Calculated properties

- LaH2 (space group P4_2/mnm): PBE+D4 density of states within about 0.2 eV of the Fermi level 0.470 states/eV per atom, energy relative to the fluorite structure 254.5 meV/atom
- Co2PtSi6 (space group Immm): GGA-PBE density of states within about 0.2 eV of the Fermi level 0.297 states/eV per atom
- Ag4Li2O3 (space group P-3m1), at 8 GPa: rSCAN density of states within about 0.2 eV of the Fermi level 0.430 states/eV per atom
- NiSi (space group Pmmn): SCAN density of states within about 0.2 eV of the Fermi level 0.252 states/eV per atom, mean Fermi velocity 6.086 10⁵ m/s
- fluorite-type CoSi2 (space group Fm-3m), -3% biaxial strain in the (001) plane, other dimensions held: r²SCAN density of states within about 0.2 eV of the Fermi level 0.304 states/eV per atom, mean Fermi velocity 8.115 10⁵ m/s, energy relative to the unstrained cell 33.23 meV/atom, mean in-plane stress, positive in tension -15.19 GPa
- NiPt2Fe (space group P4/mmm): optB86b-vdW density of states within about 0.2 eV of the Fermi level 0.905 states/eV per atom, mean Fermi velocity 3.392 10⁵ m/s, spin polarisation near the Fermi level -54.07 %, largest spin moment on one atom 3.103 μB
- Be2LiSiGe (space group P4/nmm), (001) in-plane biaxial strain of -1.5%: r²SCAN (remark: doubtful) density of states within about 0.2 eV of the Fermi level 0.193 states/eV per atom
- ordered TaAs0.5P0.5 (space group Imm2), ε_[100] = +1.5%, uniaxial: GGA-PBEsol (remark: doubtful) density of states within about 0.2 eV of the Fermi level 0.141 states/eV per atom